Simulation summary

compound	space group	system	method	remark	result
cubic barium gallium tantalum oxide (Ba2GaTaO6)	Fm-3m	-	r2SCAN+D3(BJ)	doubtful	reciprocal of the direction-averaged inverse hole effective mass 1.304 m_e
orthorhombic ordered InTe0.5S0.5	Pmn21	+2% strain along the [001] axis, no transverse cell relaxation	B3LYP	-	calculated direct band gap 2.265 eV
tetragonal ordered Sn0.5Si0.5S2	I-4	-	revPBE0	-	calculated band gap E_g 4.20 eV
thortveitite-type In2Si2O7	-	-	r²SCAN	-	wavenumber of the lowest-lying optical phonon at the Brillouin zone centre (negative if imaginary) 109.9 1/cm; average ε_∞ 3.224; static refractive index n(0) averaged over directions 1.796
monoclinic magnesium beryllium cadmium telluride (Mg4BeCdTe6)	Cm	-	r²SCAN	-	average distance from Be to its 4 nearest neighbors 2.490 Å; average distance from Mg to its 4 nearest neighbors 2.801 Å
monoclinic ordered In0.5Al0.5Te	C2/m	-	DFT-LDA	-	mean atomic volume 26.8 Å³/atom
trigonal WNbCSn	P-3m1	-	r²SCAN	-	bulk resistivity at room temperature 42.3 uOhm cm
rhombohedral ordered SnSe0.5S1.5	R-3m	biaxial ε_∥ = -1.2%, (0001) plane	SCAN+rVV10	-	mean atomic volume 23.7 Å³/atom
rhombohedral lithium silver tantalum oxide (LiAgTa2O6)	R3	-	r²SCAN	-	formation energy -2.56 eV atom⁻¹
monoclinic barium lead vanadium oxide (BaPb2V6O18)	C2	+1.5% [001]/[010] shear strain	HSE	-	calculated band gap E_g 4.07 eV
monoclinic titanium tantalum carbide (Ti2Ta2C3)	C2/m	-	GGA-PBEsol	-	electronic DOS in a window of about ±0.2 eV centered on the Fermi energy 0.316 states/eV per atom; Hill shear modulus 150.1 GPa; aggregate Young's modulus Y (VRH) 371.5 GPa; Voigt-Reuss-Hill Poisson ratio ν_VRH 0.237; polycrystalline longitudinal elastic wave velocity v_l 6.633 km/s; polycrystalline transverse sound velocity 3.892 km/s
Al2GaB6	R-3m	-	GGA-PBEsol	-	formation energy 0.08 eV atom⁻¹
orthorhombic ordered Cd0.4Hg0.6S0.6Se0.4	Imm2	biaxial ε_∥ = -2.4%, (001) plane	r²SCAN	-	unit cell dimension a 4.155 Å; b 4.158 Å; c 30.99 Å; density 6.704 g cm⁻³; average distance from each atom to its closest neighbor 2.570 Å; shortest Hg–neighbor distance in the first coordination shell 2.563 Å
trigonal cesium silver lead fluoride (CsAgPbF6)	P312	-	r²SCAN	-	wavenumber of the lowest-lying optical phonon at the Brillouin zone centre (negative if imaginary) 25.95 1/cm; average ε_∞ 2.163; static refractive index n(0) averaged over directions 1.471
cubic Nb3Pd intermetallic	Pm-3n	-	GGA-PBEsol	doubtful	e-ph coupling constant 2.179; electron MFP at 300 K 0.824 nm
monoclinic La3AsPSe	C2/c	-	r²SCAN	-	density 5.804 g cm⁻³; average distance from each atom to its closest neighbor 3.022 Å; unit cell dimension a 7.494 Å; b 13.01 Å; c 7.487 Å; interaxial angle β in the conventional cell 109.5 deg
Ce2Ru2Zn	Immm	-	GGA-PBEsol	-	mean atomic volume 19.0 Å³/atom
rhombohedral CaHOF	R3m	biaxial ε_∥ = +0.8%, (0001) plane	GGA-PBEsol	-	mean atomic volume 13.5 Å³/atom
trigonal magnesium cadmium oxide (Mg2CdO3)	P-3m1	-	r²SCAN	-	wavenumber of the lowest-lying optical phonon at the Brillouin zone centre (negative if imaginary) 133.4 1/cm; orientation-averaged phonon thermal conductivity at 300 K 10.74 W/m·K; phonon thermal conductivity perpendicular to the c-axis at 300 K 11.95 W/m·K; lattice thermal conductivity (κ_xx + κ_yy + κ_zz)/3 at 300 K with one isotope per element 11.10 W/m·K
orthorhombic Cd5Hg2S6Se	Imm2	-1% [100] uniaxial strain	HSE	-	calculated direct band gap 1.157 eV; E(ε) − E(0) 0.428 meV/atom; stress along the uniaxial loading direction (positive for tension) -0.520 GPa
MgMoIr2	P4/mmm	-	DFT-LDA	-	formation energy -0.34 eV atom⁻¹
orthorhombic CsTlCaBrI3	Imm2	-	DFT-LDA	-	mean atomic volume 40.7 Å³/atom
orthorhombic BaSrPdAg intermetallic	Amm2	biaxial ε_∥ = +2%, (001) plane	PET-OMat-S (machine-learned potential)	-	wavenumber of the lowest-lying optical phonon at the Brillouin zone centre (negative if imaginary) 57.95 1/cm
orthorhombic V2Al3Zn3 intermetallic	C222	-	PBEsol+DMFT	-	maximum PM-phase persistent d-shell moment 1.157 Bohr magnetons; maximum equal-time d-shell moment 2.262 Bohr magnetons; effective mass enhancement 1.892